DFT results

Crystal	Space group	Functional	Cell volume per atom [Å³/atom]
Na3Y2PuS6	C2/m, No. 12	r2SCAN	23